Calculated properties

Within DFT (PBEsol), SnPb3C2Ge2 (Pmm2) (-1.6% biaxial strain in the (001) plane) is found to have a density of electronic states g(E) within roughly 0.2 eV on either side of the Fermi level of 0.310 states/eV per atom, an energy relative to the unstrained structure of 3.258 meV atom⁻¹ and an average in-plane normal stress (+ tensile, − compressive) of -1.173 GPa.
HfMoS₃Te (P3m1, no. 156) (at 1 gigapascals) was studied in DFT (r2SCAN), where its density of electronic states g(E) within roughly 0.2 eV on either side of the Fermi level equals 0.532 states/eV per atom.